Cu₄NbHf₃ (No. 123) / MACE-MPA-0 (machine-learned potential) / C44: 69.38 GPa / ν_VRH: 0.374
Pb₃Ga₃Au₄ (No. 156) / PET-OMAD-S (machine-learned potential) / C44: 13.81 GPa / ν_VRH: 0.415 / isotropic aggregate V_P: 2.714 km/s / polycrystalline transverse sound velocity: 1.036 km/s / elastic-constant Debye temperature T_D: 123.9 K